compound & system & method & remark & C_Q (e²qQ/h) of ¹⁷O [MHz] \\
\hline
a-InGaZnO$_{4}$ model prepared by cooling at 270 K/ps & O atom (bonded to 2 In and 1 Zn; to 1 In, 1 Ga and 1 Zn without the defect; 2.19 Å from the defect) at an O vacancy (charge +2; the missing O was bonded to 2 In and 1 Zn; nearest metals Zn at 2.0 Å, In at 2.0 Å, In at 2.6 Å, Ga at 3.1 Å and Ga at 3.2 Å) & LAK on r2SCAN geometries & such values missed their lab check; a learned potential made the glass & 5.65 \\